Relaxed structures from a DFT study of the reaction PH2C(CH3)3(g) → PHC(CH3)3* + H* (dissociative adsorption) at two atoms of one trimer (bare As and bare As) on clean GaAs(111)B-2×2

They can include metastable forms and reference structures, such as a clean host or a free molecule. Learned potentials proposed many of the starting structures, and made any amorphous part.

A slab (As48C4Ga36H29P), relaxed in r2SCAN+rVV10 with the first 45 atoms held:
118
Lattice="13.834 0 0 6.917 11.9806 0 0 0 30" pbc="T T F"
H 3.171 0.087 6
H 5.406 1.204 6
H 12.173 2.704 6
H 10.088 4.08 6
H 12.323 5.197 6
H 5.256 6.697 6
H 17.005 8.073 6
H 5.406 9.191 6
H 12.173 10.691 6
As 4.611 0 6.51
As 11.528 3.994 6.51
As 4.611 7.987 6.51
H 11.528 0 7.4
H 1.153 1.997 7.4
H 8.07 1.997 7.4
H 4.611 3.994 7.4
H 8.07 5.99 7.4
H 14.987 5.99 7.4
H 11.528 7.987 7.4
H 8.07 9.984 7.4
H 14.987 9.984 7.4
Ga 4.611 0 8.97
Ga 11.528 0 8.97
Ga 1.153 1.997 8.97
Ga 8.07 1.997 8.97
Ga 4.611 3.994 8.97
Ga 11.528 3.994 8.97
Ga 8.07 5.99 8.97
Ga 14.987 5.99 8.97
Ga 4.611 7.987 8.97
Ga 11.528 7.987 8.97
Ga 8.07 9.984 8.97
Ga 14.987 9.984 8.97
As 0 0 9.785
As 6.917 0 9.785
As 3.458 1.997 9.785
As 10.375 1.997 9.785
As 6.917 3.994 9.785
As 13.834 3.994 9.785
As 3.459 5.99 9.785
As 10.376 5.99 9.785
As 6.917 7.987 9.785
As 13.834 7.987 9.785
As 10.376 9.984 9.785
As 17.293 9.984 9.785
Ga 13.782 0 12.2
Ga 3.503 2.017 12.223
Ga 10.415 1.974 12.226
Ga 6.865 3.994 12.199
Ga 3.499 5.971 12.224
Ga 10.416 6.011 12.223
Ga 13.783 7.988 12.199
Ga 10.419 9.964 12.223
Ga 17.333 10.008 12.226
Ga 6.899 0 12.271
Ga 13.813 3.994 12.269
Ga 6.896 7.987 12.269
As 2.3 0 12.835
As 9.216 3.992 12.837
As 16.134 7.989 12.837
As 9.23 0 13.089
As 5.773 2.005 13.13
As 12.688 1.989 13.129
As 2.314 3.991 13.072
As 5.769 5.982 13.127
As 12.686 5.999 13.124
As 9.231 7.989 13.072
As 5.771 9.991 13.13
As 12.689 9.975 13.129
Ga 2.308 0.001 15.191
Ga 9.219 3.992 15.195
Ga 16.138 7.99 15.195
Ga 9.399 0.001 15.598
Ga 12.591 1.842 15.612
Ga 5.678 2.156 15.615
Ga 2.488 3.991 15.57
Ga 5.669 5.837 15.61
Ga 12.588 6.144 15.605
Ga 9.405 7.989 15.571
Ga 12.594 9.825 15.612
Ga 19.509 10.14 15.614
As 4.532 0 16.181
As 1.198 1.925 16.18
As 8.114 2.072 16.198
As 11.441 3.995 16.189
As 8.11 5.928 16.163
As 15.027 6.053 16.159
As 18.356 7.987 16.196
As 15.028 9.909 16.196
As 8.116 10.056 16.179
As 11.523 0 16.764
As 4.599 3.995 16.763
As 11.517 7.984 16.761
As 3.753 0 18.498
As 1.604 1.244 18.498
As 8.502 2.784 18.515
As 10.649 4.032 18.505
As 8.501 5.274 18.484
As 15.406 6.704 18.482
As 17.551 7.954 18.511
As 15.4 9.194 18.513
As 8.522 10.737 18.497
H 12.138 1.279 19.651
H 19.096 10.727 19.652
P 16.641 11.954 20.646
C 12.155 1.265 20.744
C 19.114 10.744 20.745
H 13.2 1.301 21.066
H 11.661 2.17 21.106
H 18.654 9.822 21.11
H 6.327 10.746 21.064
C 11.487 0.003 21.293
H 9.205 0.999 21.485
H 16.158 10.911 21.483
C 11.54 0.004 22.819
H 12.583 0.022 23.155
H 11.038 0.88 23.234
H 17.985 11.093 23.234

A slab (As48C4Ga36H29P), relaxed in r2SCAN+rVV10 with the first 45 atoms held:
118
Lattice="13.834 0 0 6.917 11.9806 0 0 0 30" pbc="T T F"
H 3.171 0.087 6
H 5.406 1.204 6
H 12.173 2.704 6
H 10.088 4.08 6
H 12.323 5.197 6
H 5.256 6.697 6
H 17.005 8.073 6
H 5.406 9.191 6
H 12.173 10.691 6
As 4.611 0 6.51
As 11.528 3.994 6.51
As 4.611 7.987 6.51
H 11.528 0 7.4
H 1.153 1.997 7.4
H 8.07 1.997 7.4
H 4.611 3.994 7.4
H 8.07 5.99 7.4
H 14.987 5.99 7.4
H 11.528 7.987 7.4
H 8.07 9.984 7.4
H 14.987 9.984 7.4
Ga 4.611 0 8.97
Ga 11.528 0 8.97
Ga 1.153 1.997 8.97
Ga 8.07 1.997 8.97
Ga 4.611 3.994 8.97
Ga 11.528 3.994 8.97
Ga 8.07 5.99 8.97
Ga 14.987 5.99 8.97
Ga 4.611 7.987 8.97
Ga 11.528 7.987 8.97
Ga 8.07 9.984 8.97
Ga 14.987 9.984 8.97
As 0 0 9.785
As 6.917 0 9.785
As 3.458 1.997 9.785
As 10.375 1.997 9.785
As 6.917 3.994 9.785
As 13.834 3.994 9.785
As 3.459 5.99 9.785
As 10.376 5.99 9.785
As 6.917 7.987 9.785
As 13.834 7.987 9.785
As 10.376 9.984 9.785
As 17.293 9.984 9.785
Ga 13.782 0.002 12.201
Ga 3.501 2.018 12.223
Ga 10.418 1.976 12.226
Ga 6.867 3.994 12.198
Ga 3.499 5.97 12.222
Ga 10.417 6.012 12.225
Ga 13.782 7.987 12.199
Ga 10.417 9.963 12.225
Ga 17.335 10.006 12.226
Ga 6.897 -0.001 12.27
Ga 13.811 3.994 12.27
Ga 6.897 7.988 12.27
As 2.299 0 12.836
As 9.217 3.993 12.837
As 16.133 7.988 12.834
As 9.229 0 13.08
As 5.772 2.006 13.125
As 12.687 1.989 13.136
As 2.313 3.993 13.071
As 5.769 5.982 13.123
As 12.687 5.999 13.13
As 9.23 7.989 13.079
As 5.772 9.993 13.132
As 12.688 9.974 13.129
Ga 2.307 0.003 15.194
Ga 9.224 3.996 15.195
Ga 16.141 7.988 15.191
Ga 9.399 0 15.583
Ga 12.589 1.85 15.622
Ga 5.677 2.156 15.606
Ga 2.487 3.993 15.569
Ga 5.671 5.834 15.603
Ga 12.587 6.143 15.614
Ga 9.403 7.991 15.582
Ga 12.593 9.824 15.612
Ga 19.514 10.14 15.616
As 4.535 0.001 16.175
As 1.199 1.93 16.181
As 8.112 2.071 16.184
As 11.436 3.999 16.205
As 8.105 5.923 16.169
As 15.03 6.057 16.168
As 18.363 7.986 16.185
As 15.031 9.908 16.188
As 8.119 10.062 16.194
As 11.517 -0.001 16.761
As 4.6 3.994 16.758
As 11.518 7.987 16.766
As 3.771 0.014 18.495
As 1.625 1.264 18.501
As 8.485 2.765 18.505
As 10.63 4.018 18.524
As 8.471 5.251 18.49
As 15.431 6.718 18.489
As 17.578 7.965 18.502
As 15.422 9.202 18.504
As 8.533 10.759 18.51
H 12.437 1.281 19.601
H 19.224 10.75 19.784
H 16.975 11.915 19.759
C 19.175 10.712 20.876
C 16.955 11.863 20.852
P 12.211 1.563 20.979
H 16.455 10.931 21.133
H 9.437 0.715 21.224
H 18.704 9.764 21.16
H 13.552 1.254 21.341
H 6.363 10.709 21.262
C 18.372 11.885 21.43
C 18.312 11.81 22.957
H 17.838 10.872 23.262
H 10.815 0.653 23.376
H 19.312 11.837 23.397

A slab (As48C4Ga36H29P), relaxed in r2SCAN+rVV10 with the first 45 atoms held:
118
Lattice="13.834 0 0 6.917 11.9806 0 0 0 30" pbc="T T F"
H 3.171 0.087 6
H 5.406 1.204 6
H 12.173 2.704 6
H 10.088 4.08 6
H 12.323 5.197 6
H 5.256 6.697 6
H 17.005 8.073 6
H 5.406 9.191 6
H 12.173 10.691 6
As 4.611 0 6.51
As 11.528 3.994 6.51
As 4.611 7.987 6.51
H 11.528 0 7.4
H 1.153 1.997 7.4
H 8.07 1.997 7.4
H 4.611 3.994 7.4
H 8.07 5.99 7.4
H 14.987 5.99 7.4
H 11.528 7.987 7.4
H 8.07 9.984 7.4
H 14.987 9.984 7.4
Ga 4.611 0 8.97
Ga 11.528 0 8.97
Ga 1.153 1.997 8.97
Ga 8.07 1.997 8.97
Ga 4.611 3.994 8.97
Ga 11.528 3.994 8.97
Ga 8.07 5.99 8.97
Ga 14.987 5.99 8.97
Ga 4.611 7.987 8.97
Ga 11.528 7.987 8.97
Ga 8.07 9.984 8.97
Ga 14.987 9.984 8.97
As 0 0 9.785
As 6.917 0 9.785
As 3.458 1.997 9.785
As 10.375 1.997 9.785
As 6.917 3.994 9.785
As 13.834 3.994 9.785
As 3.459 5.99 9.785
As 10.376 5.99 9.785
As 6.917 7.987 9.785
As 13.834 7.987 9.785
As 10.376 9.984 9.785
As 17.293 9.984 9.785
Ga 13.782 0.001 12.2
Ga 3.501 2.018 12.224
Ga 10.417 1.976 12.225
Ga 6.866 3.995 12.199
Ga 3.501 5.97 12.224
Ga 10.417 6.013 12.224
Ga 13.783 7.987 12.199
Ga 10.417 9.963 12.223
Ga 17.334 10.006 12.225
Ga 6.897 0 12.27
Ga 13.813 3.993 12.27
Ga 6.896 7.987 12.27
As 2.299 0 12.835
As 9.217 3.994 12.836
As 16.134 7.987 12.835
As 9.23 0 13.079
As 5.771 2.006 13.129
As 12.687 1.988 13.132
As 2.314 3.994 13.075
As 5.77 5.982 13.13
As 12.687 5.999 13.129
As 9.23 7.988 13.078
As 5.771 9.992 13.13
As 12.687 9.974 13.126
Ga 2.307 0.001 15.192
Ga 9.224 3.994 15.193
Ga 16.141 7.988 15.192
Ga 9.403 0 15.582
Ga 12.591 1.841 15.617
Ga 5.677 2.155 15.611
Ga 2.488 3.994 15.574
Ga 5.672 5.836 15.614
Ga 12.59 6.147 15.612
Ga 9.403 7.99 15.579
Ga 12.59 9.827 15.607
Ga 19.509 10.141 15.614
As 4.531 0 16.181
As 1.199 1.927 16.178
As 8.115 2.07 16.183
As 11.443 3.995 16.193
As 8.112 5.921 16.177
As 15.03 6.06 16.174
As 18.36 7.989 16.194
As 15.027 9.912 16.177
As 8.114 10.058 16.184
As 4.6 3.993 16.764
As 11.518 7.988 16.764
As 18.435 11.979 16.766
As 3.753 0.001 18.499
As 1.61 1.253 18.496
As 8.502 2.759 18.504
As 10.653 4.006 18.51
As 8.502 5.246 18.497
As 15.418 6.737 18.495
As 17.563 7.991 18.509
As 15.406 9.222 18.496
As 8.515 10.747 18.501
H 9.87 0.276 19.949
H 12.069 1.564 19.902
H 12.934 0.056 20.189
H 17.689 10.766 20.232
C 12.445 0.9 20.685
C 17.207 11.616 20.729
H 13.199 1.441 21.261
H 9.879 2.42 21.339
H 16.385 11.234 21.338
C 11.311 0.39 21.576
H 19.28 10.582 22.181
P 10.574 1.876 22.457
C 18.797 11.443 22.654
H 9.411 1.226 22.954
H 18.01 11.066 23.311
H 19.54 11.953 23.269
